According to DD-r2SCAN + one-dimensional multiphonon theory with HSE06 coupling, Ir on Si's site in diamond cubic Si (Fd-3m) (net spin 1 μB at charge 0 and 0 μB at charge -1) (remark: from an extrapolated curve; such values missed their lab check badly, and real capture can be far faster) has a direct multiphonon electron capture cross-section at 300 K, charge state 0 of 3.9e-15 cm². At the r²SCAN level, Au on C's site in C (Fd-3m) (net spin 2 μB at charge +1 and 3 μB at charge 0) (remark: the spin is unsure) shows a configuration coordinate displacement ΔQ for the +1/0 transition of 1.04 amu^½ Å and a largest atom displacement on changing charge state, +1/0 of 0.08 angstrom. According to PBEsol on HSE06 geometries, a Si dangling bond (backed by three C) with P in place of the Si (charge 0; 0.5 Å into the 4H-SiC from the interface at the Si face (0001) of 4H-SiC; nearest its centre are P at 0.0 Å, C at 1.9 Å and C at 1.9 Å) in a stack of SiO2 on the polar planes of SiC (4H polytype, model 3) (remark: atoms' shifts narrowly missed their lab check; one small model of the interface) has a change in initial-state Si 2p binding energy caused by the defect at one atom 3.3 Å from its centre of 0.06 eV, a change in initial-state O 1s binding energy caused by the defect at one atom 3.3 Å from its centre of 0.01 eV, a change in initial-state O 1s binding energy caused by the defect at one atom 3.5 Å from its centre of 0.00 eV and a change in initial-state O 1s binding energy caused by the defect at one atom 3.6 Å from its centre of 0.01 eV. According to PBEsol on r2SCAN+rVV10 geometries, a (001)-oriented ferroelectric PbZr0.5Ti0.5O3 film (P4mm) sandwiched between short-circuited cobalt-terminated CoAl(001) electrodes (17 cation planes thick, ending in PbO, ordered alloy, CsCl-type CoAl strained to fit the film, abrupt single-domain model) (remark: not checked against measurements; sensitive to spin) has an out-of-plane E-field in the film (negative if depolarizing) of -2.2 MV/cm.